Calculated properties

RPBE on rescaled r2SCAN geometries gives an isolated [100] nanowire with a diameter of 0.76 nm, made of AlSc (Pm-3m) (Al4Sc4 per period, 8 atoms in total) (remark: this method missed its lab check on elements' work functions) an electron work function of 3.55 eV.
r2SCAN+rVV10 gives initially bare Ru(10-10), after adsorbing 26.2 H per nm² (0.92 nm² cell) (remark: r2SCAN+rVV10's magnetism here may be an artefact; this method missed its lab check on level shifts) an E_vac − E_F of 4.95 eV and a Δφ vs. the unmodified surface of 0.08 eV.